DFT results

Within r2SCAN ΔSCF on r2SCAN+rVV10 geometries, a P atom (bonded to 3 H, and to Si of the surface) of intact adsorbed PH3 on dried a-SiO2 with strained, exposed Si atoms and 1.4 free OH groups per nm² (coverage 0.69 × 10¹⁴ cm⁻²) (remark: not checked against measurements; one small patch, and a learned potential made the glass; the surface is metastable, as it has a lower form) is found to have a core-level P 2p3/2 binding-energy shift (relative to P bonded to 3 H in gaseous PH3) of 1.52 eV, an initial-state part of the P 2p3/2 shift (relative to P bonded to 3 H in gaseous PH3) of 2.71 eV and a final-state (screening) part of the P 2p3/2 shift (relative to P bonded to 3 H in gaseous PH3) of -1.19 eV.

A P atom (bonded to 3 H, and to Rh of the surface) of intact adsorbed PH3 on bare (111)-oriented rhodium surface (coverage 1.01 × 10¹⁴ cm⁻²) was studied in r2SCAN ΔSCF on r2SCAN+rVV10 geometries (remark: not checked against measurements; at best metastable, as a reacted form is lower), where its core-level P 2p3/2 binding-energy shift (relative to P bonded to 3 H in gaseous PH3, after adding the adsorbate-free surface's work function) equals -1.18 eV, its initial-state part of the P 2p3/2 shift (relative to P bonded to 3 H in gaseous PH3, after adding the adsorbate-free surface's work function) equals 2.03 eV and its final-state (screening) part of the P 2p3/2 shift (relative to P bonded to 3 H in gaseous PH3, after adding the adsorbate-free surface's work function) equals -3.21 eV.